DFT results

Hg2Zn5Te7 (I-4m2) by vdW-DF3-opt2 -> calculated widest gap near the Fermi level 0.266 eV, calculated gap between filled and empty levels 0.266 eV